At the optB88-vdW//rev-vdW-DF2 level, CH3NCH* dissociation into CH3N* and CH* on W(110) (remark: not checked against measurements) shows a reaction energy (each species adsorbed separately) of -1.29 eV.
At the HSE06-D3(BJ)//r²SCAN+rVV10 level, the etch step (*Ge)2SiCl2 → the surface without it + SiCl2(g) (SiCl2 leaving; once the site has reacted with 1 Cl2; Ge in place of three of the site's Si neighbours) on Cl-terminated Si(100)-(2×1), one Cl per dimer atom (1.18 nm² cell) (remark: not checked against measurements; includes the strain of a crowded layer) shows a reaction energy (to the adsorbed products, before desorption) of 1.17 eV.
At the rev-vdW-DF2 level, the reaction CH4* → CH3* + H* on Ni/Si-terminated NiSi(111) (remark: not checked against measurements) shows a reaction energy (each species adsorbed separately) of -0.91 eV.
According to rev-vdW-DF2, the cleavage of adsorbed SiHOCH(CH2N(CH3)2)(CH3) into surface-bound 1-dimethylamino-2-propoxide and SiH on the silicon-terminated (111) face of NiSi2 (dmap: 1-dimethylamino-2-propoxide) (remark: not checked against measurements) has a reaction energy (each species adsorbed separately) of -0.40 eV.